At the PBEsol level, ordered Sn0.3Si0.7 (R3m, rhombohedral) (-0.8% equibiaxial strain in (0001)) shows an atomic volume of 23.8 Å³ per atom. According to LDA, ordered KLi4Ta0.5Nb0.5O5 (P1, triclinic) (+1.6% equibiaxial strain in (010)) has an atomic volume of 10.5 Å³ per atom. According to r2SCAN, NiTiSi (P-62m, hexagonal) has a theoretical bandgap of 0.00 eV. According to Stillinger-Weber (force field), Zn3Cd3S4Se2 (P3m1, trigonal) (ε_biax = -3% in the (0001) plane, all other strains zero) has a total energy per atom referenced to zero strain of 22.61 meV atom⁻¹ and a direction-averaged in-plane stress σ_ip (positive for tension) of -5.447 GPa.